When TaGeAs (space group P3_212, no. 153) is calculated with HSE06, the average volume per atom is 16.3 A^3/atom.

When CaAl2Ge2O8 (space group P-3, no. 147) is calculated with PBEsol, the ε(0) is 7.8.

We ran HSE06 on Hg3Zn5S5Se3 (space group P3m1, no. 156) (+2.4% equibiaxial strain in (0001), other strain components zero) and found that its computed min. direct gap is 0.789 eV, its energy difference ΔE with respect to the unstrained lattice is 10.99 meV per atom and its half-trace of the in-plane stress tensor (compression negative) is 2.990 GPa.

We ran LDA on LiCaZn4Ga2Al2 (space group C222, no. 21) and found that its average volume per atom is 17.3 A^3/atom.